Task: estimate the DFT-r2SCAN result for monoclinic HfZnLi₂O₄ (P2/c, monoclinic).
Answer: formation energy -2.6 eV/atom

Task: estimate the DFT-r2SCAN result for Sc2Ni3 (Immm).
Answer: formation energy -0.4 eV/atom

Q: What does r2SCAN+rVV10 give for orthorhombic Pt₂ThK (Pmmn, orthorhombic)?
A: The formation energy is -0.8 eV/atom.

Q: What does DFT-r2SCAN give for orthorhombic IrB₃S₃ (Cmc2₁, orthorhombic)?
A: The formation energy is -0.4 eV/atom.